Simulation summary

[DFT-r2SCAN] LaCoIn (Pnma, orthorhombic): Neel temperature = 190 K, Curie Weiss temperature = 33 K
[r2SCAN+rVV10] RbGdCdSe₃ (Cmcm, orthorhombic): Neel temperature = 2.3 K, mean field temperature = 6.6 K, magnon bandwidth = 0.48 meV, fastest magnon speed = 0.25 km/s